Simulation summary

| Formula | Case | Functional | Remark | Result |
|---|---|---|---|---|
| AlH3(N(CH3)3) adsorbed on Rh(111) precovered with 1.9 acac per nm² | 1.57 nm² cell, acac: acetylacetonate | optB88-vdW//rev-vdW-DF2 | the same calculation in rev-vdW-DF2 missed its lab check on clean surfaces; it may split as it lands | adsorption energy (negative values indicate binding) -3.60 eV |
| GaMe3 adsorbed on AlN(10-10), with one NH2 on each top Al and one H on each top N | coverage 1.08 per nm², intact | HSE06-D3//r2SCAN+rVV10 | not checked against measurements | E_ads (negative for stable adsorption) -1.12 eV |
| AlEt3 adsorbed on bare In0.5Ga0.5As(110) | coverage 0.69 per nm², intact | r2SCAN+rVV10 | this method missed its lab check; the alloy is an ordered stand-in; counts from the monomer, though the vapour can be largely dimers | E_ads (negative for stable adsorption) -1.60 eV |
| Rh(CH2CHCH2)(CO)2 adsorbed on Si-terminated MnP-type RhSi(011) (axes b < a < c) precovered with 12.6 Si per nm² | 1.58 nm² cell | rev-vdW-DF2 | this method missed its lab check on clean surfaces; an adsorbed state may be short-lived; the search may have missed a lower arrangement of the layer | adsorption energy (negative values indicate binding) -1.91 eV; shift in adsorption energy vs. the clean surface (positive if weaker) 0.91 eV |
| AlCl3 adsorbed on Al/Sc-terminated Al3Sc(111) precovered with 5.2 I per nm² | 1.16 nm² cell | RPBE//rev-vdW-DF2 | the same calculation in rev-vdW-DF2 missed its lab check on clean surfaces | adsorption energy (negative values indicate binding) -0.15 eV |
| Ti(CH3)2Cp2 adsorbed on Si-terminated C54-TiSi2(111) precovered with 13.2 H per nm² | 1.82 nm² cell | optB88-vdW//rev-vdW-DF2 | the same calculation in rev-vdW-DF2 missed its lab check on clean surfaces; the surface itself rearranges; the layer rearranges into a lower form than its reference; the layer has a lower arrangement that the search missed; the search may have missed a lower arrangement of the layer; may include a further rebuilding of the surface | adsorption energy (negative values indicate binding) -0.83 eV; shift in adsorption energy vs. the clean surface (positive if weaker) -0.02 eV |
| Mo(C6H6)2 on tetragonal MoSi2(112), Si-terminated, precovered with CH3 (4.8 nm⁻²) | 1.65 nm² cell | optB88-vdW//rev-vdW-DF2 | the same calculation in rev-vdW-DF2 missed its lab check on clean surfaces | adsorption energy (negative values indicate binding) -0.75 eV; shift in adsorption energy vs. the clean surface (positive if weaker) 0.40 eV |
| HN(CH3)2 on Al-terminated NiAl(100) | - | rev-vdW-DF2 | this method missed its lab check | adsorption energy (negative values indicate binding) -1.41 eV; formation energy referenced to gas-phase CH4, NH3 and H2 0.48 eV |
| Si2H6 adsorbed on Si-terminated NiSi2(111) precovered with 5.2 CH2CHCH2 per nm² | 1.15 nm² cell | r2SCAN+rVV10//rev-vdW-DF2 | the same calculation in rev-vdW-DF2 missed its lab check on clean surfaces; the surface itself rearranges; the layer rearranges into a lower form than its reference; the search may have missed a lower arrangement of the layer | adsorption energy (negative values indicate binding) -0.43 eV; shift in adsorption energy vs. the clean surface (positive if weaker) -0.08 eV |
| RuO4 on α-cristobalite SiO2(101) with 4.9 F/nm² | coverage 0.61 per nm², intact | RPA+rSE@PBEsol//r2SCAN+rVV10 | not checked against measurements | E_ads (negative for stable adsorption) -0.35 eV |
| Ti(NMe2)4 adsorbed on bare Pd(111) | coverage 0.95 per nm², intact | r2SCAN+rVV10 | this method missed its lab check | E_ads (negative for stable adsorption) -3.19 eV |
| C2H2 adsorbed on the Al-terminated (001) face of θ-CuAl2 after nitrogen preadsorption to 5.5 atoms per nm² | 1.46 nm² cell | r2SCAN+rVV10//rev-vdW-DF2 | the same calculation in rev-vdW-DF2 missed its lab check on clean surfaces; the surface itself rearranges; the layer rearranges into a higher form than its reference, and a lower one may exist; an adsorbed state may be short-lived | adsorption energy (negative values indicate binding) -2.39 eV; shift in adsorption energy vs. the clean surface (positive if weaker) 0.08 eV |
| AlHMe2 adsorbed on bare monoclinic HfO2(-111) | coverage 0.76 per nm², intact | ωB97M-V//r2SCAN+rVV10 | not checked against measurements; counts from the monomer, though the vapour can be largely dimers | E_ads (negative for stable adsorption) -2.82 eV |
| N2H4 adsorbate on the (110) face of fluorinated rutile SnO2, 4.7 terminal F/nm² and 4.7 bridging F/nm² | coverage 0.78 per nm², intact | rev-vdW-DF2//r2SCAN+rVV10 | not checked against measurements; depends on the slab's thickness | E_ads (negative for stable adsorption) -1.46 eV |
| acetic acid adsorbed on fluorinated anatase TiO2(001), with 4.7 terminal F per nm² | coverage 0.78 per nm², intact | ωB97M-V//r2SCAN+rVV10 | not checked against measurements; the real surface's reconstruction is left out | E_ads (negative for stable adsorption) -1.38 eV |
| GaMe3 adsorbed on bare α-Al2O3(1-102) | coverage 0.82 per nm², intact | rev-vdW-DF2//r2SCAN+rVV10 | not checked against measurements | E_ads (negative for stable adsorption) -1.49 eV |